Calculated properties

r²SCAN predicts that the (010) surface of Sc5AsSe4 in Immm (remark: on (010), N next to Sc, H to As and Sc) has a barrier to splitting adsorbed NH3 in r2SCAN of 1.64 eV, a barrier to splitting gaseous NH3 in r2SCAN of 0.65 eV and a transition-state energy for splitting NH3 in r2SCAN of 0.65 eV.
r²SCAN gives the (100) surface plane of YNi4In in #216 (remark: on (100), N next to Y, H to Ni and Y) a barrier to splitting adsorbed NH3 in r2SCAN of 0.75 eV, a transition-state energy for splitting NH3 in r2SCAN of -0.29 eV and an energy of NH3's fragments side by side in r2SCAN of -1.04 eV.
r²SCAN gives the (010) surface plane of CrB-type PrNi (remark: on (010), nearest to Ni and Pr) a barrier to splitting adsorbed NH3 in r2SCAN of 0.65 eV, an energy of NH3's fragments side by side in r2SCAN of -1.77 eV and a transition-state energy for splitting NH3 in r2SCAN of -0.01 eV.
r²SCAN gives the (10-10) surface of ScBi in P63/mmc (remark: on (10−10), N next to Sc, H to Bi and Sc) a barrier to splitting adsorbed NH3 in r2SCAN of 1.07 eV and a transition-state energy for splitting NH3 in r2SCAN of -0.15 eV.
r²SCAN gives the (021) surface plane of Na2Ba9Sn3O4 in #65 (remark: on (021), N next to Ba, H to Ba and O) a barrier to splitting adsorbed NH3 in r2SCAN of 0.35 eV and a transition-state energy for splitting NH3 in r2SCAN of -0.41 eV.
r²SCAN predicts that the (100) surface of Sr3Cu2In3 in C2/m (remark: on the first side of (100), N next to Sr, H to In and Sr) has a barrier to splitting adsorbed NH3 in r2SCAN of 1.11 eV, a barrier to splitting gaseous NH3 in r2SCAN of 0.36 eV, an energy of NH3's fragments side by side in r2SCAN of -0.78 eV and a transition-state energy for splitting NH3 in r2SCAN of 0.36 eV.
r²SCAN gives the (11-20) surface plane of CaYGa2As3 in #156 (remark: on (11−20), N next to Ca and Y, H to As and Ca) a barrier to splitting adsorbed NH3 in r2SCAN of 0.73 eV and a transition-state energy for splitting NH3 in r2SCAN of -0.45 eV.
r²SCAN gives the (110) surface of TiFe3Co8Ge4 in Pm-3m (remark: on the TiFeCo4Ge2 side of (110), N next to Ti, H to Co and Ti) a barrier to splitting adsorbed NH3 in r2SCAN of 0.84 eV and a transition-state energy for splitting NH3 in r2SCAN of -0.36 eV.
r²SCAN gives the (100) surface plane of LuNi4In in #216 (remark: on (100), N next to Lu, H to Lu and Ni) a barrier to splitting adsorbed NH3 in r2SCAN of 0.74 eV and a transition-state energy for splitting NH3 in r2SCAN of -0.4 eV.
r²SCAN predicts that the (10-110) surface plane of Nd5NSe4 in #166 (remark: on (1 0 −1 10), N next to Nd, H to N and Nd) has a barrier to splitting adsorbed NH3 in r2SCAN of 0.30 eV and a transition-state energy for splitting NH3 in r2SCAN of -0.53 eV.
r²SCAN gives the (120) surface plane of Nd4SnBiON in #31 (remark: on (120), N next to Nd, H to N and Nd) a barrier to splitting adsorbed NH3 in r2SCAN of 0.70 eV and a transition-state energy for splitting NH3 in r2SCAN of -0.38 eV.
r²SCAN predicts that the (001) surface plane of NaY4GaS4 in #87 (remark: on (001), N next to Y, H to Ga and Y) has a barrier to splitting adsorbed NH3 in r2SCAN of 0.82 eV, a transition-state energy for splitting NH3 in r2SCAN of -0.2 eV and an energy of NH3's fragments side by side in r2SCAN of -1.18 eV.
r²SCAN gives the (021) surface plane of ThSiO in #63 (remark: on (021), N next to Th, H to Si and Th) a barrier to splitting adsorbed NH3 in r2SCAN of 0.95 eV, a transition-state energy for splitting NH3 in r2SCAN of -0.04 eV and an energy of NH3's fragments side by side in r2SCAN of -0.53 eV.
r²SCAN predicts that the (110) surface plane of Mn3Fe in #47 (remark: on (110), N next to Fe and Mn, H to Fe) has a barrier to splitting adsorbed NH3 in r2SCAN of 0.83 eV, a barrier to splitting gaseous NH3 in r2SCAN of 0.05 eV and a transition-state energy for splitting NH3 in r2SCAN of 0.05 eV.
r²SCAN gives the (210) surface plane of La2SnO in #62 (remark: on (210), N next to La, H to La and Sn) a barrier to splitting adsorbed NH3 in r2SCAN of 0.78 eV, a transition-state energy for splitting NH3 in r2SCAN of -0.15 eV and an energy of NH3's fragments side by side in r2SCAN of -1.29 eV.
r²SCAN predicts that the (100) surface plane of Ca4GeSi in #11 (remark: on (100), N next to Ca, H to Ca and Si) has a barrier to splitting adsorbed NH3 in r2SCAN of 0.63 eV and a transition-state energy for splitting NH3 in r2SCAN of -0.21 eV.
r²SCAN predicts that the (10-14) surface plane of ScTiC2 in #166 (remark: on (10−14), N next to Sc, H to C and Sc) has a barrier to splitting adsorbed NH3 in r2SCAN of 0.79 eV and a transition-state energy for splitting NH3 in r2SCAN of -0.02 eV.